{"compound": "anatase TiO2", "space_group": "I41/amd", "method": "rMS-RPBEl", "remark": "doubtful: it includes the strain energy of another functional's geometry", "heat of formation [eV/atom]": -2.93, "measured": "formation enthalpy -939.7 kJ/mol, or -3.246 eV/atom (anatase, 298 K)"}